With HSE06, we obtain for a neutral Mg vacancy (site 3 of 3) in Mg5Ni3O8 (R-3m) (32-atom cell) a calculated energy of the lowest unoccupied state relative to the highest occupied state of 1.694 eV, a total magnetic moment per cell of 10 Bohr magnetons and a maximum spin magnetic moment on a single atom of 1.701 Bohr magnetons.
Calculations on a P dopant on an O site (P_O) in SrZnC2O6 (R-3) (1 in 24) with r2SCAN+D3(BJ)-ATM yield a calculated energy of the lowest unoccupied state relative to the highest occupied state of 1.603 eV.